## PbGeSn4S4TeSe in Cm
PBEsol results
remark: doubtful: the cell and its end members may not have kept one structure
mixing energy relative to Pb2Sn4S4TeSe and Ge2Sn4S4TeSe in the Cm structure: 12.62 meV/atom